{"compound": "ordered Ba0.5Ca0.5Te2", "space_group": "P4/nbm", "system": "As on the Te site (As_Te)", "method": "r2SCAN+rVV10 with HSE06 band edges", "ε(0/−1) − Ev [eV]": 0.03, "Ec − ε(0/−1) [eV]": 0.82}